Simulation summary

Compound & Space group & Method & O 2p orbital occupancy per atom & VBM-referenced center of mass of the occupied O 2p partial DOS [eV] \\
\hline
Mn3W(PO4)6 & No. 146 & r2SCAN+U & 5.0 & -3.00 \\